First-principles data

r2SCAN on HSE06 geometries predicts that a substitutional Y impurity at the Hf site (Y_Hf) in ferroelectric orthorhombic hafnia (charge +1, spin 1, about C1 symmetry, nucleus: O with 2 Hf at 2.11 to 2.14 Å, 1 O at 2.32 Å and 1 Y at 2.37 Å, 4.39 Å from the atom with the most spin) (remark: a lower, rearranged state exists; the defect's images may have set the spin's place; the electron may be partly the host's own) has a ¹⁷O quadrupole coupling constant of -8.14 MHz and a Voronoi spin population of the atom of 0.509 electrons.